DFT results

Compound; System; Method; Remark; Polarization induced by 1 MV/cm (normal to the film, in the softer sense) [μC/cm²]; Energy density stored at 1 MV/cm (normal to the film, in the softer sense) [J/cm³]
Ba-alloyed SrTiO₃ perovskite with 1 Ba on the Sr sublattice per 4 formula units; (001) film at -3% biaxial strain, space group Cmm2, pseudocubic axes a ≤ b, single domain at 0 K and fixed strain; PBEsol; "the same calculation in r2SCAN+rVV10 missed its lab check; for one orientation of the dopants; the cell is polar, so this may be a frozen ferroelectric's response; r2SCAN+rVV10 missed a lab check of how strain shifts anatase's soft mode; omits the quantum motion that keeps real SrTiO3 non-polar"; 3.17; 1.60
oxygen-deficient Al-doped rutile TiO₂ (2 Ti-site Al and 1 O vacancy in 16 f.u.); fully strained single-domain (110) epilayer on SnO₂, lowest-energy configuration sampled, SG P1, axes as in ideal rutile, a ≤ b, at 0 K and constant strain; PBEsol; "the same calculation in r2SCAN+rVV10 missed its lab check; the rutile cell can't hold a distortion that may lower it; for one orientation of the dopants; the cell is polar, so this may be a frozen ferroelectric's response; r2SCAN+rVV10 missed a lab check of how strain shifts anatase's soft mode; undoped rutile TiO2 comes out much too soft"; 3.25; 1.63
rs-MgO (16-f.u. supercell, 1 Mg replaced with Be); (111) film clamped to the lattice of VN, space group Cm, pseudocubic axes a ≤ b ≤ c, single domain at 0 K and fixed strain; LDA; "not checked against measurements; r2SCAN+rVV10 missed a lab check of how strain shifts anatase's soft mode; r2SCAN+rVV10 misses the rise in permittivity seen in real (Be,Mg)O films"; 0.82; 0.41
SrTiO₃ in its perovskite form; (110) film clamped to the lattice of SrRuO3, space group Cc, pseudocubic axes a ≤ b, single domain at 0 K and fixed strain; LDA; "the same calculation in r2SCAN+rVV10 missed its lab check; functionals disagree on how polar it is; seems to include a switch that may be irreversible; the cell is polar, so this may be a frozen ferroelectric's response; r2SCAN+rVV10 missed a lab check of how strain shifts anatase's soft mode; omits the quantum motion that keeps real SrTiO3 non-polar"; 25.86; 6.09
oxygen-deficient Al-doped rutile TiO₂ (2 Ti-site Al and 1 O vacancy in 8 f.u.); lowest in energy of the configurations sampled, (110) film fully strained on IrO₂, Cm structure, undistorted rutile axes a ≤ b, monodomain at 0 K with strain held fixed; LDA; "the same calculation in r2SCAN+rVV10 missed its lab check; the cell is polar, so this may be a frozen ferroelectric's response; r2SCAN+rVV10 missed a lab check of how strain shifts anatase's soft mode; undoped rutile TiO2 comes out much too soft"; 2.98; 1.52
oxygen-deficient Al-doped rutile TiO₂ (2 Ti-site Al and 1 O vacancy in 8 f.u.); lowest arrangement found, (100) film at 0% biaxial strain, space group Cm, the ideal rutile cell's axes, single domain at 0 K and fixed strain; LDA; "the same calculation in r2SCAN+rVV10 missed its lab check; r2SCAN+rVV10 missed a lab check of how strain shifts anatase's soft mode; undoped rutile TiO2 comes out much too soft"; 2.80; 1.42
Hf-alloyed SrTiO₃ perovskite with 1 Hf on the Ti sublattice per 4 formula units; (110) epilayer with -2% strain along both in-plane directions, space group P1, referred to pseudocubic axes a ≤ b, monodomain, constant strain, 0 K; r2SCAN+rVV10 with PBEsol's Born charges and ε∞; "this method missed its lab check; for one orientation of the dopants; seems to include a switch that may be irreversible; the cell is polar, so this may be a frozen ferroelectric's response; r2SCAN+rVV10 missed a lab check of how strain shifts anatase's soft mode; omits the quantum motion that keeps real SrTiO3 non-polar"; 30.69; 2.28
oxygen-deficient Al-doped rutile TiO₂ (2 Ti-site Al and 1 O vacancy in 8 f.u.); lowest arrangement found, (110) film strained 50% of the way to the lattice of RuO2, space group Cm, the ideal rutile cell's axes a ≤ b, single domain at 0 K and fixed strain; PBEsol; "the same calculation in r2SCAN+rVV10 missed its lab check; the cell is polar, so this may be a frozen ferroelectric's response; r2SCAN+rVV10 missed a lab check of how strain shifts anatase's soft mode; undoped rutile TiO2 comes out much too soft"; 2.69; 1.37
rutile TiO₂ supercell (8 formula units) with 1 Al substituting for Ti and 1 F for O; monodomain (001) epilayer, 0% biaxial strain, most stable arrangement identified, sp. gr. Cm, ideal rutile crystal axes a ≤ b, constant-strain conditions at 0 K; r2SCAN+rVV10 with PBEsol's Born charges and ε∞; "this method missed its lab check; r2SCAN+rVV10 missed a lab check of how strain shifts anatase's soft mode; undoped rutile TiO2 comes out much too soft"; 10.32; 5.08
rutile TiO2 with 2 Al for Ti and 1 O vacancy in 16 formula units; lowest arrangement found, (001) film clamped to the lattice of RuO2, space group Cm, the ideal rutile cell's axes a ≤ b, single domain at 0 K and fixed strain; PBEsol; "the same calculation in r2SCAN+rVV10 missed its lab check; the rutile cell can't hold a distortion that may lower it; functionals disagree on whether it's polar; the cell is polar, so this may be a frozen ferroelectric's response; r2SCAN+rVV10 missed a lab check of how strain shifts anatase's soft mode; undoped rutile TiO2 comes out much too soft"; 23.31; 6.45
rutile TiO2 with 2 Ga for Ti and 1 O vacancy in 8 formula units; lowest arrangement found, (110) film clamped to the lattice of SnO2, space group P1, the ideal rutile cell's axes a ≤ b, single domain at 0 K and fixed strain; r2SCAN+rVV10 with PBEsol's Born charges and ε∞; "this method missed its lab check; for one orientation of the dopants; the cell is polar, so this may be a frozen ferroelectric's response; r2SCAN+rVV10 missed a lab check of how strain shifts anatase's soft mode; undoped rutile TiO2 comes out much too soft"; 2.88; 1.43
rutile TiO2 with 2 Al for Ti and 1 O vacancy in 8 formula units; lowest arrangement found, (110) film strained 50% of the way to the lattice of SnO2, space group P1, the ideal rutile cell's axes a ≤ b, single domain at 0 K and fixed strain; r2SCAN+rVV10 with PBEsol's Born charges and ε∞; "this method missed its lab check; functionals disagree on whether it's polar; the field probably drives it into or near another form; the cell is polar, so this may be a frozen ferroelectric's response; r2SCAN+rVV10 missed a lab check of how strain shifts anatase's soft mode; undoped rutile TiO2 comes out much too soft"; 17.13; 12.08